Computed values

Ag/AlSb (110) Schottky contact
functional: r2SCAN
specific interfacial energy: 0.686 J/m2

Y/ZnTe (110) Schottky contact
functional: r2SCAN
specific interfacial energy: -2.12 J/m2

Tm/ZnTe (110) Schottky contact
functional: r2SCAN
specific interfacial energy: -2.15 J/m2

TiSi on BAs(110)
functional: r2SCAN
specific interfacial energy: -0.0204 J/m2

Ru2Si on CdS(10-10)
functional: r2SCAN
specific interfacial energy: 1.28 J/m2

Cu/Si (110) Schottky contact
functional: r2SCAN
specific interfacial energy: 0.858 J/m2

Li/InP (110) Schottky contact
functional: r2SCAN
specific interfacial energy: -3.01 J/m2

YSb/SiGe (110) Schottky contact
functional: r2SCAN
specific interfacial energy: 0.833 J/m2

TaSi₂/Ge (001) Schottky contact
functional: r2SCAN
specific interfacial energy: 1.58 J/m2

Pd₂Si/CdSe (101̄0) Schottky contact
functional: r2SCAN
specific interfacial energy: 0.998 J/m2

La/Si (110) Schottky contact
functional: r2SCAN
specific interfacial energy: -1.72 J/m2

Zr/Ga₂AsSb (110) Schottky contact
functional: r2SCAN
specific interfacial energy: -1.48 J/m2